First-principles data

tetragonal CdTi (space group No. 129), same cell size and shape as TiAg by PBE (remark: doubtful) -> mean magnitude of the group velocity on the Fermi surface 3.025 10⁵ m/s
rhombohedral AsFe2IZr2 (space group No. 160) by GW (G0W0 from PBE) -> calculated minimum direct energy gap 0.244 eV